Simulation summary

the reaction N2* → 2 N* on Ru(0001) precovered with 11.8 O per nm², 1.02 nm² cell by optB88-vdW//rev-vdW-DF2 (remark: the same calculation in rev-vdW-DF2 missed its lab check on clean surfaces' barriers) → E_TS − E_IS, with the adsorbed reactant as initial state 3.22 eV, reverse barrier referenced to the products adsorbed separately 2.39 eV, energy of the activated complex relative to the reactant in the gas phase 2.94 eV, transition-state energy relative to that on the clean surface, both referenced to the gas phase 2.12 eV
SiH3SiH2SiH2* → SiH3SiH2* + SiH2* on Co/Si-terminated CoSi(100) by rev-vdW-DF2 (remark: this method missed its lab check; an adsorbate has partly split; only an estimate, as no saddle converged) → E_TS − E_IS, with the adsorbed reactant as initial state 0.61 eV
surface decomposition of (CH3)3CN* to CH3C(CH2)(CH3)N* + H* on the Si termination of Mo3Si(110) by rev-vdW-DF2 (remark: this method missed its lab check) → E_TS − E_IS, with the adsorbed reactant as initial state 1.34 eV
CH3NHCH2* → CH3NHCH* + H* on Rh(111) by r2SCAN+rVV10//rev-vdW-DF2 (remark: the same calculation in rev-vdW-DF2 missed its lab check; the slab's lower magnetic state isn't used) → E_TS − E_IS, with the adsorbed reactant as initial state 0.40 eV
the reaction Mo(CH3NCH2)* → Mo* + CH3NCH2* on Mo(321) by r2SCAN+rVV10//rev-vdW-DF2 (remark: the same calculation in rev-vdW-DF2 missed its lab check; an earlier saddle may be higher) → E_TS − E_IS, with the adsorbed reactant as initial state 0.36 eV
the reaction SiH2F* → SiHF* + H* on Ni-terminated δ-Ni2Si(100) (axes b < a < c) by r2SCAN+rVV10//rev-vdW-DF2 (remark: the same calculation in rev-vdW-DF2 missed its lab check; the top lies below the separated reactants or products) → E_TS − E_IS, with the adsorbed reactant as initial state 0.38 eV
Al(N(CH3)2)F2* → AlF2* + N(CH3)2* on the Al-terminated RuAl(100) surface by rev-vdW-DF2 (remark: this method missed its lab check) → E_TS − E_IS, with the adsorbed reactant as initial state 1.34 eV, energy of the activated complex relative to the reactant in the gas phase -1.62 eV
surface decomposition of Al(C2H5)I2* to Al(C2H5)I* + I* on the Al termination of Al3Ti(110) by optB88-vdW//rev-vdW-DF2 (remark: the same calculation in rev-vdW-DF2 missed its lab check) → E_TS − E_IS, with the adsorbed reactant as initial state 0.05 eV, energy of the activated complex relative to the reactant in the gas phase -2.01 eV
CH3C(C)N* → CH3CC* + N* on Al/Ni-terminated NiAl(110) by optB88-vdW//rev-vdW-DF2 (remark: the same calculation in rev-vdW-DF2 missed its lab check) → E_TS − E_IS, with the adsorbed reactant as initial state 1.18 eV
surface decomposition of CH2NH* to CH2N* + H* on the Si termination of Mo5Si3(110) by optB88-vdW//rev-vdW-DF2 (remark: the same calculation in rev-vdW-DF2 missed its lab check) → E_TS − E_IS, with the adsorbed reactant as initial state 1.55 eV, energy of the activated complex relative to the reactant in the gas phase -0.68 eV
Ir–acac bond cleavage on Ir(111) (Ir(acac)(CO)2* → Ir(CO)2* + acac*), acac: acetylacetonate by optB88-vdW//rev-vdW-DF2 (remark: the same calculation in rev-vdW-DF2 missed its lab check; a much lower path may exist; DFT didn't follow the whole path) → E_TS − E_IS, with the adsorbed reactant as initial state 1.21 eV, energy of the activated complex relative to the reactant in the gas phase -1.79 eV
H loss from SiHOCH3* to give SiOCH3* and H* on the Si-terminated (210) facet of HfSi (axis convention b < c < a) by r2SCAN+rVV10//rev-vdW-DF2 (remark: the same calculation in rev-vdW-DF2 missed its lab check) → E_TS − E_IS, with the adsorbed reactant as initial state 0.63 eV
the reaction CH2C* → CH2* + C* on Si-terminated TiSi(210) (axes b < c < a) by RPBE//rev-vdW-DF2 → E_TS − E_IS, with the adsorbed reactant as initial state 1.92 eV
reaction CoCp(CO)2* → Co(cyclo[CCHCHCHCH])(CO)2* + H* on Al/Co-terminated CoAl(110) by optB88-vdW//rev-vdW-DF2 (remark: the same calculation in rev-vdW-DF2 missed its lab check; the program warned about an electronic state; it probably has a faster way to split) → E_TS − E_IS, with the adsorbed reactant as initial state 0.45 eV
the reaction SiCl2SiCl3* → SiCl3* + SiCl2* on Si-terminated PtSi(011) (axes b < a < c) by r2SCAN+rVV10//rev-vdW-DF2 (remark: the same calculation in rev-vdW-DF2 missed its lab check; the saddle is mainly another motion than the bond's breaking; further bonds break past the saddle) → E_TS − E_IS, with the adsorbed reactant as initial state 0.82 eV
elementary step SiCl2N(C(CH3)(NCH(CH3)2))(CH(CH3)2)* → SiClN(C(CH3)(NCH(CH3)2))(CH(CH3)2)* + Cl* over CoSi2(111) with Si termination by r2SCAN+rVV10//rev-vdW-DF2 (remark: the same calculation in rev-vdW-DF2 missed its lab check) → E_TS − E_IS, with the adsorbed reactant as initial state 0.52 eV
Ni(CH2CHCH2)2* → Ni(CH2CHCH2)(CH2CHCH)* + H* on Ni(111) by optB88-vdW//rev-vdW-DF2 (remark: the same calculation in rev-vdW-DF2 missed its lab check; it probably has a faster way to split) → E_TS − E_IS, with the adsorbed reactant as initial state 0.57 eV, energy of the activated complex relative to the reactant in the gas phase -1.38 eV
cyclo[CH(SiH)CHCHCHCH](ads) → C5H5(ads) + SiH(ads) over Si-terminated NiSi2 (111) by optB88-vdW//rev-vdW-DF2 (remark: the same calculation in rev-vdW-DF2 missed its lab check) → E_TS − E_IS, with the adsorbed reactant as initial state 0.45 eV
reaction AlH2(Cp)* → AlH2* + (Cp)* on Al-terminated γ-TiAl(110) by optB88-vdW//rev-vdW-DF2 (remark: the same calculation in rev-vdW-DF2 missed its lab check; a bond is so stretched that an adsorbate may be little more than its pieces) → E_TS − E_IS, with the adsorbed reactant as initial state 0.72 eV
the reaction CH3C(CH2)N* → CH3CN* + CH2* on Ni/Si-terminated NiSi(111) by rev-vdW-DF2 (remark: this method missed its lab check; the surface itself rearranges) → E_TS − E_IS, with the adsorbed reactant as initial state 1.63 eV
reaction Ti(N(CH3)2)(NH3)* → Ti(N(CH3)2)(NH2)* + H* on N/Ti-terminated TiN(100) by RPBE//rev-vdW-DF2 (remark: the barrier may be too low, as DFT didn't follow the whole path) → E_TS − E_IS, with the adsorbed reactant as initial state 0.40 eV
the reaction Ti(CH3)2* → Ti(CH3)* + CH3* on Si-terminated C54-TiSi2(111) by rev-vdW-DF2 (remark: this method missed its lab check; the saddle is mainly another motion than the bond's breaking) → E_TS − E_IS, with the adsorbed reactant as initial state 0.52 eV
reaction HiPr-amd* → iPr-amd* + H* on Al-terminated θ-CuAl2(001), HiPr-amd: N,N'-diisopropylacetamidine, iPr-amd: N,N'-diisopropylacetamidinate by RPBE//rev-vdW-DF2 → E_TS − E_IS, with the adsorbed reactant as initial state 1.23 eV, energy of the activated complex relative to the reactant in the gas phase 1.22 eV
SiHN(C(CH3)(NCH3))(CH3)* → Me-amd* + SiH* on the Cu(111) surface, Me-amd: N,N'-dimethylacetamidinate by RPBE//rev-vdW-DF2 → E_TS − E_IS, with the adsorbed reactant as initial state 0.61 eV